## Cs2HgF6 (Fm-3m)
HSE06 results
remark: doubtful: the cells may be in different spin or electronic states, so their differences needn't come from the stated change
density of states within about 0.2 eV of the Fermi energy: 1.040 states/eV per atom